Computed values

Task: estimate the r2SCAN+rVV10 result for Nb2MoWS2Se6 (#6) (2:2 superlattice).
Answer: average distance from W to its 6 nearest neighbors 2.521 Å and average distance from Mo to its 6 nearest neighbors 2.521 Å

Q: What does PBE+D3(BJ) give for NbWS2Se2 (#6) (1:1 superlattice)?
A: The average distance from W to its 6 nearest neighbors is 2.484 Å and the average distance from Nb to its 6 nearest neighbors is 2.514 Å.